First-principles data

[DFT-HSE06] Hf4NbC5 (100) [I4/m], 3.6 Å thick: density of states within about 0.2 eV of the Fermi level = 0.417 states/eV per atom
[DFT-r2SCAN] BaGaSnSb3 [P21/m], neutral Sb monovacancy (V_Sb) (next to 2 Ba, 3 Ga and 1 Sn), 24-atom simulation cell: mean outward shift of the defect site's first shell of neighbours = -0.164 Å, largest shift of a host atom = 0.394 Å
[DFT-PBEsol] Y2ZnAl (110) [P4/mmm], 5.0 Å thick (remark: doubtful): density of states within about 0.2 eV of the Fermi level = 1.117 states/eV per atom
[DFT-r2SCAN] Ti3Pd2Al2 [R-3m]: lattice constant a = 4.431 Å, lattice constant c = 19.46 Å
[DFT-PBEsol] Ni2Si (dinickel silicide) [Pnma]: density of states within about 0.4 eV of the Fermi level = 0.417 states/eV per atom
[BLYP] HfTiSb [P4/nmm], neutral Hf monovacancy (V_Hf), 24-atom simulation cell: density of states within about 0.4 eV of the Fermi level = 0.755 states/eV per atom
[r2SCAN+rVV10+SOC] Pb5Se3Te2 [Immm], (010) surface, 9.4 Å film (remark: doubtful: it includes the strain energy of another functional's geometry): surface energy = 0.35 J/m²
[SevenNet-l3i5 (machine-learned potential)] RuCuZn2 [C2/m], neutral Ru monovacancy (V_Ru), pure-element reservoirs, 36-atom supercell: defect formation energy = 1.09 eV
[GW (G0W0@r2SCAN)] GeO2 (germanium(IV) oxide) [Pnma]: calculated smallest direct gap = 5.779 eV [expt.: GeO2 (rutile, P42/mnm): optical gap = 5.35 eV (direct-allowed transition)]
[DFT (LDA)] Mg3Ga (11-20) [P-6m2], 4.8 Å thick (remark: doubtful: it includes the strain energy of another functional's geometry): surface energy = 0.79 J/m²
[LDA (VWN)] BaSnS3 [C2/m]: calculated band gap = 1.59 eV
[DFT-r2SCAN] wolframite-type nickel(II) molybdate [P2/c], Cr at the Ni position (Cr_Ni), 1 out of 4 (remark: not the ground state; doubtful): largest spin moment on one atom = 2.486 μB
[HISS] Ca3VN3 [Cmcm], (001) surface, 10.0 Å film: calculated band gap = 1.51 eV
[HSE06+D3(BJ)] PtS2 (platinum disulphide) [P63mc], two-dimensional (2D) nanosheet, 1 layer thick: calculated smallest direct gap = 2.869 eV
[DFT-r2SCAN] ZrSnO4 (010) [C2/c], 10.6 Å thick: electron affinity = 4.32 eV
[PET-OMat-S (machine-learned potential)] Sc2Cr2CSi2 [C2/m]: energy of formation = -0.57 eV per atom